Simulation summary

Compound  Space group  Theory  Atomic volume [A^3/atom]
Hf3Si5  Cmcm  r2SCAN meta-GGA  16.3
Sr4BiSbTe  I212121  r2SCAN+rVV10  35.7
Zr4TaB2  I4/mcm  r2SCAN meta-GGA  18.2
V33Cr3B16As6  C2  r2SCAN meta-GGA  10.9
LiCo2Rh  F-43m  r2SCAN meta-GGA  11.7
Sr2ZnI6  Pc  r2SCAN meta-GGA  45.9
Li6O2(O2)  P2/m  r2SCAN meta-GGA  8.3
ZrGe2N4  P21/m  r2SCAN meta-GGA  13.8
magnesium zirconate  R-3  r2SCAN meta-GGA  11.6
ScIn2N3  P3m1  r2SCAN meta-GGA  15.0
ScInHfS5  R-3m  r2SCAN+rVV10  23.0
SrCuC  Pmmn  r2SCAN meta-GGA  19.9
AlSbSiO6  P3  r2SCAN+rVV10  11.5
CrZrSe3F  P-3m1  r2SCAN+rVV10  21.5
TiSi2O5  C2/m  r2SCAN+U  15.2
MgGe2Bi2  P3  r2SCAN+rVV10  28.2